When La2YAg2 (P21/m) is calculated with DFT-r2SCAN, the interband contribution to ε2 at 3 eV is 8.0 and the interband contribution to ε2 at 5 eV is 4.3. We ran r2SCAN+rVV10 on monoclinic La6IrP2S3 (C2/m) and found that its interband contribution to ε2 at 0.5 eV is 40, its interband contribution to ε2 at 0.75 eV is 23, its interband contribution to ε2 at 1 eV is 11, its interband contribution to ε2 at 1.25 eV is 7.0, its interband contribution to ε2 at 1.5 eV is 3.6 and its interband contribution to ε2 at 2 eV is 2.3. We ran r2SCAN+rVV10 on rhombohedral Th2Ga2Te (R-3m) and found that its interband contribution to ε2 at 3 eV is 11 and its interband contribution to ε2 at 5 eV is 11. We ran DFT-r2SCAN on orthorhombic Ba3GaAlSi2 (Imm2) and found that its interband contribution to ε2 at 3 eV is 13 and its interband contribution to ε2 at 5 eV is 6.3. When Y4PtSeS2 (P2/m) is calculated with DFT-r2SCAN, the interband contribution to ε2 at 3 eV is 4.8 and the interband contribution to ε2 at 5 eV is 6.1. We ran r2SCAN+rVV10 on monoclinic Ba4Ge2Bi5 (P2/m) and found that its interband contribution to ε2 at 3 eV is 9.8 and its interband contribution to ε2 at 5 eV is 6.1. We ran r2SCAN+rVV10 on rock-salt gadolinium monoantimonide and found that its interband contribution to ε2 at 0.5 eV is 1.2, its interband contribution to ε2 at 0.75 eV is 4.5, its interband contribution to ε2 at 1 eV is 14, its interband contribution to ε2 at 1.25 eV is 16, its interband contribution to ε2 at 1.5 eV is 14 and its interband contribution to ε2 at 2 eV is 13. We ran DFT-r2SCAN on Mg3Ag2Zn4 (C2/m) and found that its interband contribution to ε2 at 3 eV is 9.8 and its interband contribution to ε2 at 5 eV is 1.7. When ScRuIn5 (P4/mmm) is calculated with DFT-r2SCAN, the interband contribution to ε2 at 3 eV is 17 and the interband contribution to ε2 at 5 eV is 9.7. We ran DFT-r2SCAN on tetragonal LaNi4As3 (P4/mmm) and found that its interband contribution to ε2 at 3 eV is 8.8 and its interband contribution to ε2 at 5 eV is 8.3. When tetragonal La3Cu2S6 (I4/mmm) is calculated with DFT-r2SCAN, the interband contribution to ε2 at 0.5 eV is 0.00, the interband contribution to ε2 at 0.75 eV is 0.00, the interband contribution to ε2 at 1 eV is 0.00, the interband contribution to ε2 at 1.25 eV is 0.63, the interband contribution to ε2 at 1.5 eV is 0.53 and the interband contribution to ε2 at 2 eV is 1.4. We ran DFT-r2SCAN on hexagonal HfZrN2 (P6_3/mmc) and found that its interband contribution to ε2 at 0.5 eV is 8.4, its interband contribution to ε2 at 0.75 eV is 24, its interband contribution to ε2 at 1 eV is 26, its interband contribution to ε2 at 1.25 eV is 28, its interband contribution to ε2 at 1.5 eV is 27 and its interband contribution to ε2 at 2 eV is 33. When rhombohedral Ca2Mg17 (R-3m) is calculated with DFT-r2SCAN, the interband contribution to ε2 at 3 eV is 3.5 and the interband contribution to ε2 at 5 eV is 1.0. When monoclinic SrMg11Al (C2/m) is calculated with DFT-r2SCAN, the interband contribution to ε2 at 0.5 eV is 144, the interband contribution to ε2 at 0.75 eV is 83, the interband contribution to ε2 at 1 eV is 62, the interband contribution to ε2 at 1.25 eV is 52, the interband contribution to ε2 at 1.5 eV is 36 and the interband contribution to ε2 at 2 eV is 15. We ran DFT-r2SCAN on YGeS (I4/mmm) and found that its interband contribution to ε2 at 3 eV is 8.5 and its interband contribution to ε2 at 5 eV is 6.7. We ran DFT-r2SCAN on cubic VFeIrZn (F-43m) and found that its interband contribution to ε2 at 0.5 eV is 70, its interband contribution to ε2 at 0.75 eV is 59, its interband contribution to ε2 at 1 eV is 42, its interband contribution to ε2 at 1.25 eV is 40, its interband contribution to ε2 at 1.5 eV is 32 and its interband contribution to ε2 at 2 eV is 30. When orthorhombic Mg6Ni2Ga (Immm) is calculated with DFT-r2SCAN, the interband contribution to ε2 at 3 eV is 11 and the interband contribution to ε2 at 5 eV is 2.6. We ran DFT-r2SCAN on monoclinic Eu2Zn2P3 (C2/m) and found that its interband contribution to ε2 at 0.5 eV is 17, its interband contribution to ε2 at 0.75 eV is 12, its interband contribution to ε2 at 1 eV is 8.2, its interband contribution to ε2 at 1.25 eV is 5.3, its interband contribution to ε2 at 1.5 eV is 4.8 and its interband contribution to ε2 at 2 eV is 5.1. We ran DFT-r2SCAN on orthorhombic NiBiSb (Pmn2_1) and found that its interband contribution to ε2 at 0.5 eV is 45, its interband contribution to ε2 at 0.75 eV is 41, its interband contribution to ε2 at 1 eV is 31, its interband contribution to ε2 at 1.25 eV is 32, its interband contribution to ε2 at 1.5 eV is 41 and its interband contribution to ε2 at 2 eV is 30. We ran DFT-r2SCAN on ZrIrPdGa (F-43m) and found that its interband contribution to ε2 at 0.5 eV is 56, its interband contribution to ε2 at 0.75 eV is 63, its interband contribution to ε2 at 1 eV is 35, its interband contribution to ε2 at 1.25 eV is 10, its interband contribution to ε2 at 1.5 eV is 8.1 and its interband contribution to ε2 at 2 eV is 14. We ran DFT-r2SCAN on YRuPdGe2 (I-4m2) and found that its interband contribution to ε2 at 0.5 eV is 49, its interband contribution to ε2 at 0.75 eV is 29, its interband contribution to ε2 at 1 eV is 33, its interband contribution to ε2 at 1.25 eV is 25, its interband contribution to ε2 at 1.5 eV is 21 and its interband contribution to ε2 at 2 eV is 14. We ran DFT-r2SCAN on tetragonal LaRh2ZnSi (P4/nmm) and found that its interband contribution to ε2 at 0.5 eV is 55, its interband contribution to ε2 at 0.75 eV is 42, its interband contribution to ε2 at 1 eV is 28, its interband contribution to ε2 at 1.25 eV is 24, its interband contribution to ε2 at 1.5 eV is 25 and its interband contribution to ε2 at 2 eV is 20. We ran DFT-r2SCAN on orthorhombic BaCa5Ag6 (Cmmm) and found that its interband contribution to ε2 at 3 eV is 5.5 and its interband contribution to ε2 at 5 eV is 2.9. We ran DFT-r2SCAN on tetragonal PdPt2Au9 (P4/mmm) and found that its interband contribution to ε2 at 0.5 eV is 7.1, its interband contribution to ε2 at 0.75 eV is 8.2, its interband contribution to ε2 at 1 eV is 18, its interband contribution to ε2 at 1.25 eV is 22, its interband contribution to ε2 at 1.5 eV is 21 and its interband contribution to ε2 at 2 eV is 13. We ran r2SCAN+rVV10 on monoclinic Sn3AsSe2 (C2/c) and found that its interband contribution to ε2 at 3 eV is 18 and its interband contribution to ε2 at 5 eV is 4.0. We ran DFT-r2SCAN on cubic ZrRhIrSn (F-43m) and found that its interband contribution to ε2 at 3 eV is 21 and its interband contribution to ε2 at 5 eV is 14. When tetragonal HfNb2Ge2 (P4/mbm) is calculated with DFT-r2SCAN, the interband contribution to ε2 at 3 eV is 16 and the interband contribution to ε2 at 5 eV is 12. We ran r2SCAN+rVV10 on Ba3Pd4Bi2Sb2 (P-3m1) and found that its interband contribution to ε2 at 0.5 eV is 17, its interband contribution to ε2 at 0.75 eV is 27, its interband contribution to ε2 at 1 eV is 17, its interband contribution to ε2 at 1.25 eV is 10, its interband contribution to ε2 at 1.5 eV is 11 and its interband contribution to ε2 at 2 eV is 12. We ran DFT-r2SCAN on hexagonal FeB4 (iron tetraboride) (P6_3/mmc) and found that its interband contribution to ε2 at 3 eV is 8.7 and its interband contribution to ε2 at 5 eV is 9.4. We ran DFT-r2SCAN on rhombohedral LaScAu4Al2 (R-3m) and found that its interband contribution to ε2 at 0.5 eV is 52, its interband contribution to ε2 at 0.75 eV is 47, its interband contribution to ε2 at 1 eV is 32, its interband contribution to ε2 at 1.25 eV is 31, its interband contribution to ε2 at 1.5 eV is 24 and its interband contribution to ε2 at 2 eV is 13. We ran DFT-r2SCAN on Ba3Pd2Ge4 (C2/m) and found that its interband contribution to ε2 at 3 eV is 9.2 and its interband contribution to ε2 at 5 eV is 5.5. We ran DFT-r2SCAN on hexagonal HfAu6Zn6 (P6/mmm) and found that its interband contribution to ε2 at 3 eV is 16 and its interband contribution to ε2 at 5 eV is 5.7.